## ordered Ba0.5Sr0.25Ca0.25ZrO3 in I4/mmm, tetragonal
HSE06@PBE results
calculated band gap: 5.06 eV

## diiron silicide in P-3m1, trigonal, (10-10)-oriented surface, 13.6 Å film
PBE results
density of states within about 0.2 eV of the Fermi level: 0.668 states/eV per atom
spin polarisation near the Fermi level: 8.88 %
largest spin moment on one atom: 2.542 μB

## AlB2N2P in Imm2, orthorhombic, (100)-oriented surface, 5.3 Å film
PBEsol results
calculated band gap: 0.25 eV

## ordered In0.5Ga0.5As0.5Sb0.5 in P3m1, trigonal, (11-20)-oriented surface, 4.3 Å film
PBEsol results
ionization energy: 5.16 eV

## Hf2TiC3 in P-3m1, Mn substituting for Ti, 1 in 4
PBE results
lattice constant a: 3.219 Å
lattice constant c: 7.813 Å
mean distance from the doped site to its 6 nearest neighbours: 2.199 Å
change in volume per atom: -1.032 %

## K2AgSbCl6 in Fm-3m
PBEsol results
density: 3.002 g/cm³
mean distance to the nearest neighbour: 2.834 Å
lattice constant a: 10.48 Å
mean distance from K to its 12 nearest neighbours: 3.706 Å

## ordered Sn0.5Ge0.3Si0.2 in Cm, monoclinic, substitutional In on the Sn site (In_Sn) (next to 4 Sn), 1 in 15
PBEsol results
density of states within about 0.4 eV of the Fermi level: 0.149 states/eV per atom

## ordered Cd0.75Hg0.25Se0.25Te0.75 in R3m, rhombohedral, (11-20)-oriented surface, 11.3 Å film
PBEsol results
electron affinity: 4.25 eV

## Ni3Cu3Sb2 in P-4m2, tetragonal, substitutional Bi on the Sb site (Bi_Sb) (next to 8 Cu and 4 Ni), 1 in 8
LDA results
density of states within about 0.4 eV of the Fermi level: 0.547 states/eV per atom

## ordered Ga0.5Al0.5As0.5Sb0.5 in P3m1, trigonal, (11-20)-oriented surface, 4.2 Å film
PBEsol results
remark: doubtful: it includes the strain energy of another functional's geometry
surface energy: 0.50 J/m2

## AuMnSn in F-43m, cubic, neutral Au vacancy defect (Vac_Au), 24-atom cell
rev-vdW-DF2 results
density of states within about 0.4 eV of the Fermi level: 0.387 states/eV per atom
spin polarisation near the Fermi level: 8.62 %
largest spin moment on one atom: 3.930 μB

## NiAuSn6Bi2 in C2, monoclinic
PET-OMat-S (machine-learned potential) results
bulk modulus: 50 GPa

## Au2AgSn in Cmcm
r2SCAN+D3(BJ) results
density of states within about 0.2 eV of the Fermi level: 0.272 states/eV per atom

## Ge7Si5 in P3m1, trigonal, substitutional Bi on the Si site (Bi_Si) (site 4 of 5), 1 in 15
vdW-DF-cx results
remark: doubtful: it includes the strain energy of another functional's geometry
substitution energy: 1.26 eV

## ordered GaTe0.5Se0.5 in P3m1, trigonal
PBE+D3(BJ) results
lattice constant a: 3.934 Å
lattice constant c: 32.57 Å

## Zr3SnS8 in P-3m1, trigonal, two-dimensional crystal, 2 layers
PBE+D3(BJ) results
cleavage energy: 0.40 J/m2

## Fe5PtNi4 in P4/mmm
PBE results
density of states within about 0.4 eV of the Fermi level: 0.779 states/eV per atom
spin polarisation near the Fermi level: -42.81 %
largest spin moment on one atom: 2.639 μB

## HfTi2N3 in Immm
PBE results
volume: 10.4 Å³/atom

## In2GaP3 in I-4m2
SevenNet-0 (machine-learned potential) results
volume: 24.4 Å³/atom

## c-boron phosphide
B3LYP results
calculated widest gap near the Fermi level: 2.693 eV
calculated gap between filled and empty levels: 2.693 eV
expt.: band gap 2.0 eV (298 K)

## PbSnSe2 in P4/nmm, tetragonal, (100)-oriented surface, 8.7 Å film
SCAN results
remark: doubtful: it includes the strain energy of another functional's geometry
surface energy: 0.24 J/m2

## GeBi2Te4 in R-3m, rhombohedral, two-dimensional crystal, 1 layer
rev-vdW-DF2 results
electron affinity: 4.36 eV

## indium monotelluride in R3m, rhombohedral, two-dimensional crystal, 3 layers
vdW-DF-cx results
remark: doubtful
ionization energy: 5.00 eV

## PdPtTe2 in R3m
PBE+D3(BJ) results
lattice constant a: 3.983 Å
lattice constant c: 19.40 Å